Simulation summary

| compound | space group | case | method | remark | result |
|---|---|---|---|---|---|
| Ta dissolved interstitially in amorphous silicon nitride SiN:H with 20% H | - | for q = +4, averaged over cells with only the lowest-energy site of each counted | r²SCAN | the glass is a bond-switching model; the guest binds to a flaw of the glass in some cells | net atomic charge of Ta from Bader analysis 2.34 e; net magnetic moment (spin) 1 μB |
| bare cubic TaN(100), distorted | - | surface Ta atom (bonded to H and 5 N; 0.5 Å below the adsorbate-free surface's top heavy atom) beside adsorbed atomic H, coverage 0.65 per nm² | r2SCAN on r2SCAN+rVV10 geometries | the thin slab distorts; the surface is metastable, as it has a lower form | ground-state Bader charge of Ta 1.93 e; final-state Bader charge of Ta, including the core-hole charge 1.39 e |
| TiAlN2 | I41/amd | added Ta atom, an ordered alloy, having taken the site of one Al, which it pushed off | r²SCAN | - | q_Bader(Ta) 1.85 e; local magnetic moment on Ta 0 μB; relaxation volume 25.2 Å3; minimum Ta-N distance 2.10 angstrom; minimum Ta-Ti distance 2.61 angstrom |
| bare Ta(110) | - | surface Ta atom (bonded to 10 Ta, and to O and C of the adsorbate; 0.1 Å above the adsorbate-free surface's top heavy atom; one of 5 alike) beside the adsorbed product of the step Mo(CO)6 → Mo(CO)5* + CO*, coverage 0.81 per nm² | r2SCAN on r2SCAN+rVV10 geometries | the product may have lower forms | ground-state Bader charge of Ta 0.31 e; final-state Bader charge of Ta, including the core-hole charge -0.41 e; highest minus lowest initial-state Ta 4f7/2 core-level shift (CLS) among like atoms 0.41 eV |
| monoclinic zirconia | P21/c, #14 | Ta replacing Zr neighboring Sr replacing Zr, charge -1, atom: Ta with 7 O at 1.91 to 2.25 Å, part of the defect | r²SCAN | - | ground-state Bader charge of Ta 2.91 e |
| Ta_i in amorphous Ru72B28 | - | seeded in the largest open-volume sites and relaxed, site-averaged | r²SCAN | a learned potential made the glass | Ta Bader charge in the transition state for the lowest-barrier migration hop 1.45 e; V_Bader(Ta) at the lowest-barrier saddle point 12.3 Å3; μ(Ta) at the saddle point, lowest-barrier hop 0 μB; NN distance of Ta (saddle point, lowest-barrier hop) 2.42 angstrom |
| HfC | Fm-3m | Ta migration by the interstitial mechanism | r²SCAN | - | QTAIM charge of Ta in the ground-state configuration 1.30 e; m_Ta, lowest-energy state 0 μB; defect relaxation volume in the ground state 29.2 Å3; d_min(Ta-C) in the lowest-energy configuration 2.01 angstrom; d_min(Ta-Hf) in the lowest-energy configuration 2.48 angstrom |
| Ta2O5 (amorphous, 4.7 surface OH per nm²) | - | Ta atom (in Cl4Ta; bonded to 4 Cl, and to O of the surface) of the adsorbed product of the step O-H* + TaCl5 → O-TaCl4* + HCl, adsorbed at an areal density of 0.79/nm² | r2SCAN on r2SCAN+rVV10 geometries | one small patch, and a learned potential made the glass; the surface is metastable, as it has a lower form; the product may have lower forms | ground-state Bader charge of Ta 2.58 e; final-state Bader charge of Ta, including the core-hole charge 2.34 e; number of electrons gained by the adsorbate on core-hole formation from Bader analysis, which overestimates the charge transfer 0.36 |